{"formula": "ZrNb3S6", "sg": "P6322", "xc": "r2SCAN", "density of electronic states at εF [per eV per atom]": 0.088}
{"formula": "Ag2Al3", "sg": "P1", "xc": "r2SCAN", "density of electronic states at εF [per eV per atom]": 0.32}
{"formula": "NbFeCoAl", "sg": "F-43m", "xc": "r2SCAN", "density of electronic states at εF [per eV per atom]": 0.29}
{"formula": "L12 ScPt3", "xc": "r2SCAN", "density of electronic states at εF [per eV per atom]": 0.73}